When Zr3TiNb2Sn2Pb (space group Amm2) is calculated with PET-OMat-S (machine-learned potential), the shear modulus (Hill average) is 42.94 GPa, the Young's modulus (Hill average) is 115.0 GPa, the highest zone-centre vibration of the computed cell is 257.6 cm⁻¹, the energy of mixing from Zr3Ti3Sn2Pb and Zr3Nb3Sn2Pb in the P-62m structure is -5.060 meV/atom, the Poisson's ratio (Hill average) is 0.339 and the longitudinal speed of sound in a polycrystal is 4.662 km/s.

We ran PBEsol+DMFT on a neutral missing Rh atom (VRh) in AgCa2NRh (space group P4/mmm, tetragonal) (30-atom host supercell) and found that its largest lasting moment of a d shell in the paramagnet is 0.149 μB and its largest instantaneous moment of a d shell is 1.177 μB.